{"formula": "I-43m Li3NbO4(110) on Fddd InOF(101)", "xc": "r2SCAN+rVV10", "W_sep [J m-2]": 1.22, "shortest interfacial contact distance [Å]": 1.87, "interface dipole Δ [eV]": 0.0188}
{"formula": "cubic ZnGa2O4 (111)/trigonal Cs2PtC2 (10-10)", "xc": "r2SCAN+rVV10", "W_sep [J m-2]": 1.65, "shortest interfacial contact distance [Å]": 2.39, "interface dipole Δ [eV]": 2.71}
{"formula": "perovskite LaLuO3 (100)/rhombohedral NaInS2 (10-14)", "xc": "r2SCAN+rVV10", "W_sep [J m-2]": 0.860, "shortest interfacial contact distance [Å]": 2.15, "interface dipole Δ [eV]": -0.338}
{"formula": "tetragonal AgGaS2 (103)/layered LiNbO2 (0001)", "xc": "r2SCAN+rVV10", "W_sep [J m-2]": 0.788, "shortest interfacial contact distance [Å]": 2.32, "interface dipole Δ [eV]": 4.09}
{"formula": "hexagonal Si3N4 (11-20)/orthorhombic KAuO2 (011)", "xc": "r2SCAN+rVV10", "W_sep [J m-2]": 1.68, "shortest interfacial contact distance [Å]": 1.65, "interface dipole Δ [eV]": 3.67}
{"formula": "orthorhombic Ag2GeS3 (100)/tetragonal HfO2 (101)", "xc": "r2SCAN+rVV10", "W_sep [J m-2]": 0.399, "shortest interfacial contact distance [Å]": 2.48, "interface dipole Δ [eV]": -0.258}
{"formula": "body-centered tetragonal In (101)/hexagonal PdTe (10-10)", "xc": "r2SCAN+rVV10", "W_sep [J m-2]": 1.13, "shortest interfacial contact distance [Å]": 2.70, "junction contact potential [eV]": -0.981}
{"formula": "P63/mmc AuSn(10-10) on P4mm BaTiO3(100)", "xc": "r2SCAN+rVV10", "remark": "this method failed a lab check: work of separation", "W_sep [J m-2]": 0.767}
{"formula": "zinc-blende AlSb (110)/cubic ZnSe (100)", "xc": "r2SCAN+rVV10", "W_sep [J m-2]": 0.892, "shortest interfacial contact distance [Å]": 2.38, "interface dipole Δ [eV]": -1.14}
{"formula": "cubic AlAs (110)/cubic MgSe (100), lattice match 2", "xc": "r2SCAN+rVV10", "W_sep [J m-2]": 0.325, "shortest interfacial contact distance [Å]": 2.59, "interface dipole Δ [eV]": 1.22}
{"formula": "orthorhombic CaTiO3 (010)/tetragonal K2HgO2 (001)", "xc": "r2SCAN+rVV10", "W_sep [J m-2]": 1.60, "shortest interfacial contact distance [Å]": 2.17, "interface dipole Δ [eV]": 4.29}
{"formula": "antiperovskite Na3OCl (110)/tetragonal CuGaS2 (110)", "xc": "r2SCAN+rVV10", "W_sep [J m-2]": 0.870, "shortest interfacial contact distance [Å]": 1.78, "interface dipole Δ [eV]": -2.59}
{"formula": "monoclinic HfZrO4 (001) [ferroelectric hafnia (100)]/tetragonal MnF2 (100)", "xc": "r2SCAN+rVV10", "W_sep [J m-2]": 0.773, "shortest interfacial contact distance [Å]": 2.09, "interface dipole Δ [eV]": -0.289}
{"formula": "Ni2SbSe2 bilayer", "xc": "r2SCAN+rVV10", "remark": "this method failed a lab check: work of separation", "work of separation W_sep [J m-2]": 0.500}
{"formula": "monoclinic Pd5B2 (201)/TiSi2 (021) [Cmcm]", "xc": "r2SCAN+rVV10", "W_sep [J m-2]": 3.36, "shortest interfacial contact distance [Å]": 2.06, "junction contact potential [eV]": -0.0301}
{"formula": "hexagonal Ti5Si3 (10-10)/hexagonal WC (11-20), lattice match 3", "xc": "r2SCAN+rVV10", "W_sep [J m-2]": 4.68, "shortest interfacial contact distance [Å]": 2.06, "junction contact potential [eV]": -0.768}
{"formula": "F-43m GaAs(110) on Pnma CaZrO3(100)", "xc": "r2SCAN+rVV10", "W_sep [J m-2]": 1.35, "shortest interfacial contact distance [Å]": 1.90, "interface dipole Δ [eV]": 1.25}
{"formula": "TaN (10-11) [P-62m]/bcc W (110), lattice match 2", "xc": "r2SCAN+rVV10", "W_sep [J m-2]": 4.21, "shortest interfacial contact distance [Å]": 1.96, "junction contact potential [eV]": -0.887}
{"formula": "fcc Pt (111)/cubic LaTe (100)", "xc": "r2SCAN+rVV10", "W_sep [J m-2]": 2.94, "shortest interfacial contact distance [Å]": 2.64, "junction contact potential [eV]": 2.96}
{"formula": "SiO2 (101) [P41212]/orthorhombic PtF4 (100)", "xc": "r2SCAN+rVV10", "W_sep [J m-2]": 2.11, "shortest interfacial contact distance [Å]": 1.66, "interface dipole Δ [eV]": -1.36}
{"formula": "tetragonal Hf3Ge2 (100)/rhombohedral MoB2 (10-11), lattice match 3", "xc": "r2SCAN+rVV10", "W_sep [J m-2]": 4.17, "shortest interfacial contact distance [Å]": 2.17, "junction contact potential [eV]": -1.61}
{"formula": "bcc Li (110)/α-Ti3SiC2 (0001)", "xc": "r2SCAN+rVV10", "W_sep [J m-2]": 2.43, "shortest interfacial contact distance [Å]": 2.54, "junction contact potential [eV]": -1.68}
{"formula": "F-43m ZnSe(110) on Fm-3m K2O(111)", "xc": "r2SCAN+rVV10", "W_sep [J m-2]": 0.223, "shortest interfacial contact distance [Å]": 3.32, "interface dipole Δ [eV]": 1.33}
{"formula": "bcc Nb (100)/rhombohedral Fe2O3 (01-12)", "xc": "r2SCAN+rVV10", "remark": "this method failed a lab check: work of separation", "W_sep [J m-2]": 3.51}
{"formula": "RhSe bilayer", "xc": "r2SCAN+rVV10", "remark": "this method failed a lab check: work of separation", "work of separation W_sep [J m-2]": 0.532}
{"formula": "Im-3m Na(100) on P4/mmm NbRu(101)", "xc": "r2SCAN+rVV10", "W_sep [J m-2]": 1.40, "shortest interfacial contact distance [Å]": 2.79, "junction contact potential [eV]": -1.81}
{"formula": "tetragonal BaSrTi2O6 (100) [perovskite (110)]/cubic antiperovskite Ca3PN (110)", "xc": "r2SCAN+rVV10", "W_sep [J m-2]": 0.907, "shortest interfacial contact distance [Å]": 2.25, "interface dipole Δ [eV]": 1.31}
{"formula": "hexagonal CuScO2 (10-10)/hexagonal WSe2 (0001)", "xc": "r2SCAN+rVV10", "W_sep [J m-2]": 0.388, "shortest interfacial contact distance [Å]": 2.76, "interface dipole Δ [eV]": 0.0486}
{"formula": "tetragonal ZnP2 (001)/orthorhombic CsCuO (100)", "xc": "r2SCAN+rVV10", "W_sep [J m-2]": 0.698, "shortest interfacial contact distance [Å]": 1.92, "interface dipole Δ [eV]": 1.52}
{"formula": "cubic InSb (110)/orthorhombic SrCO3 (001)", "xc": "r2SCAN+rVV10", "W_sep [J m-2]": 0.202, "shortest interfacial contact distance [Å]": 3.12, "interface dipole Δ [eV]": 0.471}
{"formula": "orthorhombic PdSe2 (001)/trigonal SrMg2Bi2 (0001)", "xc": "r2SCAN+rVV10", "W_sep [J m-2]": 0.582, "shortest interfacial contact distance [Å]": 2.65, "interface dipole Δ [eV]": 0.589}
{"formula": "Cmcm Nb2B3(010) on P63/mcm Ti5Si3(10-11)", "xc": "r2SCAN+rVV10", "W_sep [J m-2]": 4.54, "shortest interfacial contact distance [Å]": 2.47, "junction contact potential [eV]": 0.674}